DFT results

Co2Pt3O8 (R-3m) | a learned potential, on slabs that it relaxed and DFT didn't | mean surface energy of the equilibrium shape, from slabs that a learned potential relaxed and DFT didn't: 0.81 J/m² | share of the equilibrium shape on its main form of face, from slabs that a learned potential relaxed and DFT didn't: 63 % | flatness of the equilibrium shape, from slabs that a learned potential relaxed and DFT didn't: 3.12 | elongation of the equilibrium shape, from slabs that a learned potential relaxed and DFT didn't: 1 | sphericity of the equilibrium shape, from slabs that a learned potential relaxed and DFT didn't: 0.71
Ti13B12 (Cmmm) | a learned potential, on slabs that it relaxed and DFT didn't | mean surface energy of the equilibrium shape, from slabs that a learned potential relaxed and DFT didn't: 2.42 J/m² | share of the equilibrium shape on its main form of face, from slabs that a learned potential relaxed and DFT didn't: 39 % | flatness of the equilibrium shape, from slabs that a learned potential relaxed and DFT didn't: 1.67 | elongation of the equilibrium shape, from slabs that a learned potential relaxed and DFT didn't: 1.03 | sphericity of the equilibrium shape, from slabs that a learned potential relaxed and DFT didn't: 0.88
hexagonal magnesium boronitride | a learned potential, on slabs that it relaxed and DFT didn't | mean surface energy of the equilibrium shape, from slabs that a learned potential relaxed and DFT didn't: 1.41 J/m² | share of the equilibrium shape on its main form of face, from slabs that a learned potential relaxed and DFT didn't: 53 % | flatness of the equilibrium shape, from slabs that a learned potential relaxed and DFT didn't: 1 | elongation of the equilibrium shape, from slabs that a learned potential relaxed and DFT didn't: 1.88 | sphericity of the equilibrium shape, from slabs that a learned potential relaxed and DFT didn't: 0.90
Cd2Nb2O7 (Fd-3m) | a learned potential, on slabs that it relaxed and DFT didn't | mean surface energy of the equilibrium shape, from slabs that a learned potential relaxed and DFT didn't: 1.25 J/m² | share of the equilibrium shape on its main form of face, from slabs that a learned potential relaxed and DFT didn't: 69 % | flatness of the equilibrium shape, from slabs that a learned potential relaxed and DFT didn't: 1 | elongation of the equilibrium shape, from slabs that a learned potential relaxed and DFT didn't: 1 | sphericity of the equilibrium shape, from slabs that a learned potential relaxed and DFT didn't: 0.98
wurtzite indium monoantimonide | a learned potential, on slabs that it relaxed and DFT didn't | mean surface energy of the equilibrium shape, from slabs that a learned potential relaxed and DFT didn't: 0.58 J/m² | share of the equilibrium shape on its main form of face, from slabs that a learned potential relaxed and DFT didn't: 41 % | flatness of the equilibrium shape, from slabs that a learned potential relaxed and DFT didn't: 1 | elongation of the equilibrium shape, from slabs that a learned potential relaxed and DFT didn't: 1.3 | sphericity of the equilibrium shape, from slabs that a learned potential relaxed and DFT didn't: 0.94
Ti4MoB2HTe (I4/mcm), face: (0 0 1) | a learned potential, on slabs that it relaxed and DFT didn't | mean surface energy of the equilibrium shape, from slabs that a learned potential relaxed and DFT didn't: 2.13 J/m² | share of the equilibrium shape on its main form of face, from slabs that a learned potential relaxed and DFT didn't: 31 % | flatness of the equilibrium shape, from slabs that a learned potential relaxed and DFT didn't: 1.55 | elongation of the equilibrium shape, from slabs that a learned potential relaxed and DFT didn't: 1 | sphericity of the equilibrium shape, from slabs that a learned potential relaxed and DFT didn't: 0.93 | share of the equilibrium shape on {001}, from slabs that a learned potential relaxed and DFT didn't: 31 %
K3Mo4O12 (C2/m) | a learned potential, on slabs that it relaxed and DFT didn't | mean surface energy of the equilibrium shape, from slabs that a learned potential relaxed and DFT didn't: 0.49 J/m² | share of the equilibrium shape on its main form of face, from slabs that a learned potential relaxed and DFT didn't: 33 % | flatness of the equilibrium shape, from slabs that a learned potential relaxed and DFT didn't: 1.19 | elongation of the equilibrium shape, from slabs that a learned potential relaxed and DFT didn't: 1.24 | sphericity of the equilibrium shape, from slabs that a learned potential relaxed and DFT didn't: 0.89
PrRh4Hg2B2 (P6/mmm) | a learned potential, on slabs that it relaxed and DFT didn't | mean surface energy of the equilibrium shape, from slabs that a learned potential relaxed and DFT didn't: 1.32 J/m² | share of the equilibrium shape on its main form of face, from slabs that a learned potential relaxed and DFT didn't: 46 % | flatness of the equilibrium shape, from slabs that a learned potential relaxed and DFT didn't: 1.92 | elongation of the equilibrium shape, from slabs that a learned potential relaxed and DFT didn't: 1 | sphericity of the equilibrium shape, from slabs that a learned potential relaxed and DFT didn't: 0.86
Zr6MnBi2 (P-62m), face: (0 0 1) | a learned potential, on slabs that it relaxed and DFT didn't | mean surface energy of the equilibrium shape, from slabs that a learned potential relaxed and DFT didn't: 1.56 J/m² | share of the equilibrium shape on its main form of face, from slabs that a learned potential relaxed and DFT didn't: 37 % | flatness of the equilibrium shape, from slabs that a learned potential relaxed and DFT didn't: 1 | elongation of the equilibrium shape, from slabs that a learned potential relaxed and DFT didn't: 1.16 | sphericity of the equilibrium shape, from slabs that a learned potential relaxed and DFT didn't: 0.96 | share of the equilibrium shape on {001}, from slabs that a learned potential relaxed and DFT didn't: 2 %
Ba4Al6O13 (I-43m) | a learned potential, on slabs that it relaxed and DFT didn't | mean surface energy of the equilibrium shape, from slabs that a learned potential relaxed and DFT didn't: 1.35 J/m² | share of the equilibrium shape on its main form of face, from slabs that a learned potential relaxed and DFT didn't: 40 % | flatness of the equilibrium shape, from slabs that a learned potential relaxed and DFT didn't: 1 | elongation of the equilibrium shape, from slabs that a learned potential relaxed and DFT didn't: 1 | sphericity of the equilibrium shape, from slabs that a learned potential relaxed and DFT didn't: 0.98
Hf2Tl3BBi2 (P-3m1) | a learned potential, on slabs that it relaxed and DFT didn't | mean surface energy of the equilibrium shape, from slabs that a learned potential relaxed and DFT didn't: 0.60 J/m² | share of the equilibrium shape on its main form of face, from slabs that a learned potential relaxed and DFT didn't: 55 % | flatness of the equilibrium shape, from slabs that a learned potential relaxed and DFT didn't: 2.81 | elongation of the equilibrium shape, from slabs that a learned potential relaxed and DFT didn't: 1 | sphericity of the equilibrium shape, from slabs that a learned potential relaxed and DFT didn't: 0.78
LaRh (P63/mmc) | a learned potential, on slabs that it relaxed and DFT didn't | mean surface energy of the equilibrium shape, from slabs that a learned potential relaxed and DFT didn't: 1.34 J/m² | share of the equilibrium shape on its main form of face, from slabs that a learned potential relaxed and DFT didn't: 31 % | flatness of the equilibrium shape, from slabs that a learned potential relaxed and DFT didn't: 1 | elongation of the equilibrium shape, from slabs that a learned potential relaxed and DFT didn't: 1.11 | sphericity of the equilibrium shape, from slabs that a learned potential relaxed and DFT didn't: 0.97
InAlSiS4 (I222) | a learned potential, on slabs that it relaxed and DFT didn't | mean surface energy of the equilibrium shape, from slabs that a learned potential relaxed and DFT didn't: 0.26 J/m² | share of the equilibrium shape on its main form of face, from slabs that a learned potential relaxed and DFT didn't: 30 % | flatness of the equilibrium shape, from slabs that a learned potential relaxed and DFT didn't: 1.05 | elongation of the equilibrium shape, from slabs that a learned potential relaxed and DFT didn't: 4.57 | sphericity of the equilibrium shape, from slabs that a learned potential relaxed and DFT didn't: 0.73
BaIr2O6 (P-31m) | a learned potential, on slabs that it relaxed and DFT didn't | mean surface energy of the equilibrium shape, from slabs that a learned potential relaxed and DFT didn't: 0.93 J/m² | share of the equilibrium shape on its main form of face, from slabs that a learned potential relaxed and DFT didn't: 72 % | flatness of the equilibrium shape, from slabs that a learned potential relaxed and DFT didn't: 1.32 | elongation of the equilibrium shape, from slabs that a learned potential relaxed and DFT didn't: 1 | sphericity of the equilibrium shape, from slabs that a learned potential relaxed and DFT didn't: 0.91
Na3CuF6 (Ia-3) | a learned potential, on slabs that it relaxed and DFT didn't | mean surface energy of the equilibrium shape, from slabs that a learned potential relaxed and DFT didn't: 0.53 J/m² | share of the equilibrium shape on its main form of face, from slabs that a learned potential relaxed and DFT didn't: 61 % | flatness of the equilibrium shape, from slabs that a learned potential relaxed and DFT didn't: 1 | elongation of the equilibrium shape, from slabs that a learned potential relaxed and DFT didn't: 1 | sphericity of the equilibrium shape, from slabs that a learned potential relaxed and DFT didn't: 0.95
RbCu9Sn4 (R-3m) | a learned potential, on slabs that it relaxed and DFT didn't | mean surface energy of the equilibrium shape, from slabs that a learned potential relaxed and DFT didn't: 0.70 J/m² | share of the equilibrium shape on its main form of face, from slabs that a learned potential relaxed and DFT didn't: 42 % | flatness of the equilibrium shape, from slabs that a learned potential relaxed and DFT didn't: 1.73 | elongation of the equilibrium shape, from slabs that a learned potential relaxed and DFT didn't: 1 | sphericity of the equilibrium shape, from slabs that a learned potential relaxed and DFT didn't: 0.87
Hg17Te2 (P-3m1) | a learned potential, on slabs that it relaxed and DFT didn't | mean surface energy of the equilibrium shape, from slabs that a learned potential relaxed and DFT didn't: 0.30 J/m² | share of the equilibrium shape on its main form of face, from slabs that a learned potential relaxed and DFT didn't: 53 % | flatness of the equilibrium shape, from slabs that a learned potential relaxed and DFT didn't: 2.33 | elongation of the equilibrium shape, from slabs that a learned potential relaxed and DFT didn't: 1 | sphericity of the equilibrium shape, from slabs that a learned potential relaxed and DFT didn't: 0.81
LaMn3Fe4O12 (Im-3) | a learned potential, on slabs that it relaxed and DFT didn't | mean surface energy of the equilibrium shape, from slabs that a learned potential relaxed and DFT didn't: 1.60 J/m² | share of the equilibrium shape on its main form of face, from slabs that a learned potential relaxed and DFT didn't: 49 % | flatness of the equilibrium shape, from slabs that a learned potential relaxed and DFT didn't: 1 | elongation of the equilibrium shape, from slabs that a learned potential relaxed and DFT didn't: 1 | sphericity of the equilibrium shape, from slabs that a learned potential relaxed and DFT didn't: 0.97
sodalite-type C4A3 | a learned potential, on slabs that it relaxed and DFT didn't | mean surface energy of the equilibrium shape, from slabs that a learned potential relaxed and DFT didn't: 1.56 J/m² | share of the equilibrium shape on its main form of face, from slabs that a learned potential relaxed and DFT didn't: 50 % | flatness of the equilibrium shape, from slabs that a learned potential relaxed and DFT didn't: 1 | elongation of the equilibrium shape, from slabs that a learned potential relaxed and DFT didn't: 1 | sphericity of the equilibrium shape, from slabs that a learned potential relaxed and DFT didn't: 0.98
barium ruthenium trioxide (Pmn21) | a learned potential, on slabs that it relaxed and DFT didn't | mean surface energy of the equilibrium shape, from slabs that a learned potential relaxed and DFT didn't: 0.86 J/m² | share of the equilibrium shape on its main form of face, from slabs that a learned potential relaxed and DFT didn't: 48 % | flatness of the equilibrium shape, from slabs that a learned potential relaxed and DFT didn't: 1.03 | elongation of the equilibrium shape, from slabs that a learned potential relaxed and DFT didn't: 2.18 | sphericity of the equilibrium shape, from slabs that a learned potential relaxed and DFT didn't: 0.86
Ba2NiPtO6 (P21/m) | a learned potential, on slabs that it relaxed and DFT didn't | mean surface energy of the equilibrium shape, from slabs that a learned potential relaxed and DFT didn't: 0.91 J/m² | share of the equilibrium shape on its main form of face, from slabs that a learned potential relaxed and DFT didn't: 45 % | flatness of the equilibrium shape, from slabs that a learned potential relaxed and DFT didn't: 1 | elongation of the equilibrium shape, from slabs that a learned potential relaxed and DFT didn't: 2.32 | sphericity of the equilibrium shape, from slabs that a learned potential relaxed and DFT didn't: 0.85
AgPdTe4 (P-3m1) | a learned potential, on slabs that it relaxed and DFT didn't | mean surface energy of the equilibrium shape, from slabs that a learned potential relaxed and DFT didn't: 0.45 J/m² | share of the equilibrium shape on its main form of face, from slabs that a learned potential relaxed and DFT didn't: 40 % | flatness of the equilibrium shape, from slabs that a learned potential relaxed and DFT didn't: 1.05 | elongation of the equilibrium shape, from slabs that a learned potential relaxed and DFT didn't: 1 | sphericity of the equilibrium shape, from slabs that a learned potential relaxed and DFT didn't: 0.92
Y3Ni2C4I (Amm2) | a learned potential, on slabs that it relaxed and DFT didn't | mean surface energy of the equilibrium shape, from slabs that a learned potential relaxed and DFT didn't: 0.66 J/m² | share of the equilibrium shape on its main form of face, from slabs that a learned potential relaxed and DFT didn't: 66 % | flatness of the equilibrium shape, from slabs that a learned potential relaxed and DFT didn't: 4.21 | elongation of the equilibrium shape, from slabs that a learned potential relaxed and DFT didn't: 1.13 | sphericity of the equilibrium shape, from slabs that a learned potential relaxed and DFT didn't: 0.66
Mg7NiO8 (P4/mmm), face: (0 0 1) | a learned potential, on slabs that it relaxed and DFT didn't | mean surface energy of the equilibrium shape, from slabs that a learned potential relaxed and DFT didn't: 1.14 J/m² | share of the equilibrium shape on its main form of face, from slabs that a learned potential relaxed and DFT didn't: 66 % | flatness of the equilibrium shape, from slabs that a learned potential relaxed and DFT didn't: 1.03 | elongation of the equilibrium shape, from slabs that a learned potential relaxed and DFT didn't: 1 | sphericity of the equilibrium shape, from slabs that a learned potential relaxed and DFT didn't: 0.81 | share of the equilibrium shape on {001}, from slabs that a learned potential relaxed and DFT didn't: 34 %
NaMn2FeO6 (C2/m) | a learned potential, on slabs that it relaxed and DFT didn't | mean surface energy of the equilibrium shape, from slabs that a learned potential relaxed and DFT didn't: 0.78 J/m² | share of the equilibrium shape on its main form of face, from slabs that a learned potential relaxed and DFT didn't: 44 % | flatness of the equilibrium shape, from slabs that a learned potential relaxed and DFT didn't: 2.2 | elongation of the equilibrium shape, from slabs that a learned potential relaxed and DFT didn't: 1.02 | sphericity of the equilibrium shape, from slabs that a learned potential relaxed and DFT didn't: 0.82
Fe4GaTe (P-62m) | a learned potential, on slabs that it relaxed and DFT didn't | mean surface energy of the equilibrium shape, from slabs that a learned potential relaxed and DFT didn't: 1.10 J/m² | share of the equilibrium shape on its main form of face, from slabs that a learned potential relaxed and DFT didn't: 61 % | flatness of the equilibrium shape, from slabs that a learned potential relaxed and DFT didn't: 1 | elongation of the equilibrium shape, from slabs that a learned potential relaxed and DFT didn't: 1.56 | sphericity of the equilibrium shape, from slabs that a learned potential relaxed and DFT didn't: 0.91
Re2Mn4Fe8Si4Bi5 (Cmmm), face: (1 1 1) | a learned potential, on slabs that it relaxed and DFT didn't | mean surface energy of the equilibrium shape, from slabs that a learned potential relaxed and DFT didn't: 0.87 J/m² | share of the equilibrium shape on its main form of face, from slabs that a learned potential relaxed and DFT didn't: 31 % | flatness of the equilibrium shape, from slabs that a learned potential relaxed and DFT didn't: 1.04 | elongation of the equilibrium shape, from slabs that a learned potential relaxed and DFT didn't: 1.12 | sphericity of the equilibrium shape, from slabs that a learned potential relaxed and DFT didn't: 0.88 | share of the equilibrium shape on {111}, from slabs that a learned potential relaxed and DFT didn't: 26 %
Ti4In2C3 (P-3m1) | a learned potential, on slabs that it relaxed and DFT didn't | mean surface energy of the equilibrium shape, from slabs that a learned potential relaxed and DFT didn't: 1.23 J/m² | share of the equilibrium shape on its main form of face, from slabs that a learned potential relaxed and DFT didn't: 49 % | flatness of the equilibrium shape, from slabs that a learned potential relaxed and DFT didn't: 2.4 | elongation of the equilibrium shape, from slabs that a learned potential relaxed and DFT didn't: 1 | sphericity of the equilibrium shape, from slabs that a learned potential relaxed and DFT didn't: 0.76
Nd3Zn2Cl2 (I4/mmm) | a learned potential, on slabs that it relaxed and DFT didn't | mean surface energy of the equilibrium shape, from slabs that a learned potential relaxed and DFT didn't: 0.56 J/m² | share of the equilibrium shape on its main form of face, from slabs that a learned potential relaxed and DFT didn't: 60 % | flatness of the equilibrium shape, from slabs that a learned potential relaxed and DFT didn't: 3.18 | elongation of the equilibrium shape, from slabs that a learned potential relaxed and DFT didn't: 1 | sphericity of the equilibrium shape, from slabs that a learned potential relaxed and DFT didn't: 0.75
Sn4Sb3 (R-3m) | a learned potential, on slabs that it relaxed and DFT didn't | mean surface energy of the equilibrium shape, from slabs that a learned potential relaxed and DFT didn't: 0.59 J/m² | share of the equilibrium shape on its main form of face, from slabs that a learned potential relaxed and DFT didn't: 37 % | flatness of the equilibrium shape, from slabs that a learned potential relaxed and DFT didn't: 1.08 | elongation of the equilibrium shape, from slabs that a learned potential relaxed and DFT didn't: 1 | sphericity of the equilibrium shape, from slabs that a learned potential relaxed and DFT didn't: 0.95
lutetium oxide hydroxide (I4/m) | a learned potential, on slabs that it relaxed and DFT didn't | mean surface energy of the equilibrium shape, from slabs that a learned potential relaxed and DFT didn't: 0.51 J/m² | share of the equilibrium shape on its main form of face, from slabs that a learned potential relaxed and DFT didn't: 75 % | flatness of the equilibrium shape, from slabs that a learned potential relaxed and DFT didn't: 1 | elongation of the equilibrium shape, from slabs that a learned potential relaxed and DFT didn't: 2.54 | sphericity of the equilibrium shape, from slabs that a learned potential relaxed and DFT didn't: 0.79
CsFeTi2O6 (Immm) | a learned potential, on slabs that it relaxed and DFT didn't | mean surface energy of the equilibrium shape, from slabs that a learned potential relaxed and DFT didn't: 0.73 J/m² | share of the equilibrium shape on its main form of face, from slabs that a learned potential relaxed and DFT didn't: 29 % | flatness of the equilibrium shape, from slabs that a learned potential relaxed and DFT didn't: 1.58 | elongation of the equilibrium shape, from slabs that a learned potential relaxed and DFT didn't: 1.25 | sphericity of the equilibrium shape, from slabs that a learned potential relaxed and DFT didn't: 0.88